First-principles data

compound, symmetry, case, method, result
rutile HfO2, "P42/mnm, tetragonal", "(001) facet, 6.4 Å thin film", HSE06@PBE, ionization energy 7.7 eV
SnGe2O6, "C2, monoclinic", -, LDA, bulk modulus 37 GPa
In2GaAs3, "Cm, monoclinic", -, PBE, theoretical band gap 0.0 eV
PbCdSSe, "R3m, rhombohedral", "(11-20) facet, 10.4 Å thin film", r2SCAN+rVV10, ionization energy 5.4 eV